Calculated properties

We ran RPBE on interstitial O next to a vacancy of Sc in ScAl (space group Pm-3m) (remark: not checked against measurements) and found that its formation energy relative to that of O's most stable site (extreme Sc-rich limit, where a native defect costs no energy) is 1.11 eV, its formation energy relative to that of O's most stable site (extreme Al-rich limit, where a native defect costs no energy) is 0.09 eV and its formation energy relative to that of O's most stable site (chemical potentials midway between their two extremes) is 0.51 eV.
When O_i–V_Al in ZrAl3 (space group Pm-3m, no. 221) is calculated with DFT (PBEsol) (remark: not checked against measurements; probably only metastable against splitting into two defects), the formation energy relative to that of O's most stable site (extreme Al-rich limit, where a native defect costs no energy) is 1.38 eV, the formation energy relative to that of O's most stable site (extreme Zr-rich limit, where a native defect costs no energy) is 0.57 eV and the formation energy relative to that of O's most stable site (chemical potentials midway between their two extremes) is 0.79 eV.